DFT results

clean (110) facet of W, HfCl4 adsorbed on a full inhibitor layer of N,N-dimethylaniline (bound by PhNMe2 → C8H10N* + ½ H2; 2.0 per nm²), less one molecule per cell,, in-plane cell area 1.48 nm² / r²SCAN+rVV10 / shortest distance from the molecule's Cl to the surface's W: 2.62 Å / shortest distance from the molecule's Hf to the surface's W: 2.62 Å / vertical distance of the precursor's Hf above the undisturbed layer's highest heavy atom: -0.9 Å / net Bader charge of the adsorbed molecule: -0.90 e